DFT results

Co$_{2}$Cu$_{2}$In$_{3}$Sb$_{3}$(11-20) surface (No. 156), 8.3 Å film
functional: hybrid DFT (HSE06)
electronic DOS in a window of about ±0.2 eV centered on the Fermi energy: 0.366 states/eV per atom

Rb$_{2}$TeO$_{2}$F$_{4}$ (No. 12)
functional: SevenNet-l3i5 (machine-learned potential)
E$_{form}$: -2.09 eV/atom

Al$_{2}$CuNi$_{3}$Hf$_{2}$ (No. 156)
functional: DFT (r2SCAN)
electronic DOS in a window of about ±0.2 eV centered on the Fermi energy: 0.353 states/eV per atom

Sr$_{2}$NF, slab cut parallel to the (001) plane, about 13 Å thick, with Br for the outermost F
functional: WC
calculated E$_{g}$^dir: 1.126 eV

ordered HgSe$_{0.5}$Te$_{0.5}$ (No. 122), point defect Sb$_\text{Te}$, 1 in 8
functional: MACE-MPA-0 (machine-learned potential)
ΔE$_{sub}$: 0.73 eV

fergusonite NbGdO$_{4}$(010) surface, 5.5 Å film
functional: hybrid DFT (HSE06)
CBM depth below vacuum: 2.48 eV

Nb$_{2}$Ca$_{2}$O$_{7}$(110) surface (No. 12), 16.4 Å film
functional: DFT (r2SCAN)
surface energy: 0.80 J/m2

ScNiAl4 (P21/m)
functional: DFT (LDA)
remark: doubtful: it includes the strain energy of another functional's geometry
E$_{form}$: -0.54 eV/atom